Si(100)-(2×1) with H-Si-Si-H dimers versus OH-terminated amorphous SiO2 (4.1 groups/nm²), initial uptake of tetraisopropoxohafnium with no inhibitor, at 10 Pa precursor by transition-state theory on r2SCAN+rVV10 (no better than guessing on published processes) (remark: this method missed its lab check on sticking probabilities; first steps on ideal surfaces, not a film's selectivity; one patch of a glass that a learned potential made; the limits are for a further step that takes 1 s or no time; the slab has a lower form; this approach missed its lab check on selectivity) => lower bound on log10 of the uptake rate on hydrogen-terminated silicon relative to SiO2 at 150 °C -12.7, lower bound on log10 of the uptake rate on hydrogen-terminated silicon relative to SiO2 at 250 °C -11.5, upper limit at 150 °C of log10(uptake rate on H-terminated Si / uptake rate on SiO2) -10.6, upper limit at 250 °C of log10(uptake rate on H-terminated Si / uptake rate on SiO2) -10.1